First-principles data

At the PET-OMat-S (machine-learned potential) level, NbMoN2 (P3m1) shows a formation energy of -0.5 eV/atom.